DFT results

Crystal; Symmetry; System; Functional; Remark; Formation energy [eV/atom]; measured
Ga2STe2; C2/m, no. 12; -; r2SCAN+D3(BJ); -; -0.50; -
V2Ni3; I4/mmm, no. 139; -; MACE-MPA-0 (machine-learned potential); -; -0.15; -
SnSb2O6; C2/c, no. 15; -; mBEEF; -; -1.49; -
Pt5Ni7; Pmmm, no. 47; -; MACE-MPA-0 (machine-learned potential); -; -0.06; -
ScSiS3; P-31m, no. 162; -; r2SCAN+D3(BJ)+SOC; -; -1.48; -
TaNbRh6; P4/mmm; -; AM05; doubtful: it includes the strain energy of another functional's geometry; -0.57; -
Cd5S2SeTe2; Cm, no. 8; -; r²SCAN; -; -0.67; -
Ca2AgAuAs2; P-6m2, no. 187; -; AM05; doubtful: it includes the strain energy of another functional's geometry; -0.80; -
MgNi2B2; I4/mmm, no. 139; -; PBEsol; -; -0.28; -
LiRuO3; R-3, no. 148; -; PBEsol; -; -1.35; -
TaIr2; Fd-3m, no. 227; -; r²SCAN; -; -0.24; -
CsIBr6; R-3, no. 148; -; HSE06; -; -0.50; -
Si3CGe2; P-4m2, no. 115; -; r2SCAN+D3(BJ); doubtful: it includes the strain energy of another functional's geometry; 0.28; -
MnIr3Al2; P-3m1, no. 164; -; mBEEF; -; -0.86; -
V2CrTe6; C2/m; -; rev-vdW-DF2; doubtful; -0.26; -
HfTiLiCuSn4; Pmm2, no. 25; -; AM05; doubtful: it includes the strain energy of another functional's geometry; -0.23; -
Ti3SiO; Pm-3m, no. 221; -; SevenNet-0 (machine-learned potential); -; -1.46; -
HgS; P42/mnm, no. 136; -; PET-OMat-S (machine-learned potential); -; -0.11; HgS (α, P3121): formation enthalpy -58 kJ/mol
NiGaSn2O6; R3, no. 146; -; AM05; doubtful: it includes the strain energy of another functional's geometry; -1.32; -
GaLuO3; P2/m, no. 10; -; HSE06; doubtful: it includes the strain energy of another functional's geometry; -2.54; -
LaMnAl6; P4/mmm, no. 123; spins ferromagnetic; HSE06; doubtful: it includes the strain energy of another functional's geometry; -0.23; -
Cu7Pb; I4/mmm; -; r²SCAN; -; 0.15; -
LaIrPd; Imma, no. 74; -; r2SCAN+SOC; doubtful: it includes the strain energy of another functional's geometry; -0.76; -
TiMoSe4; Cmm2; -; LDA; doubtful: it includes the strain energy of another functional's geometry; -0.80; -
PdNi2; P-3m1, no. 164; -; PBEsol; -; 0.08; -
Fe8Ag; I4/mmm, no. 139; -; SevenNet-l3i5 (machine-learned potential); -; 0.11; -
MnVRh10; Imm2, no. 44; -; SevenNet-0 (machine-learned potential); not the ground state; -0.14; -
LiGa3; Pm-3m, no. 221; -; MACE-MPA-0 (machine-learned potential); -; -0.19; -
Al4BN4As; R3m, no. 160; -; r²SCAN; -; -0.96; -
Y2Zr2BiSb; Cmmm, no. 65; -; SevenNet-0 (machine-learned potential); -; -0.70; -
ZrTi6Sn4; R-3m; -; PBEsol; -; -0.47; -
Ge2Sn2STe3; P4/mmm, no. 123; -; vdW-DF2; -; -0.21; -